Simulation summary

a mean-field microkinetic model on optB88-vdW//rev-vdW-DF2 (worse than guessing on published processes) gives Rh-on-Rh(211) thermal ALD with bis(ethylene)(cyclopentadienyl)rhodium dosed before H$_2$O in each cycle (doses: 10 Pa for 2 s then 100 Pa for 10 s, with 5 s purges) (remark: this model missed its lab check; every site acts as a step edge in the model; the precursor already loosens a ligand as it lands; the model has no sink for the precursor's carbon, so any that stays limits growth; self-limited growth) a net Rh atom uptake per ALD cycle at 300 °C of 2.8 atoms/nm² and a net Rh atom uptake per ALD cycle at 400 °C of 3.0 atoms/nm².